When Pd8Ga2Ge(010) (Immm, no. 71) (t_film = 10.5 Å) is calculated with HSE06, the calculated electronic band gap is 0.0 eV.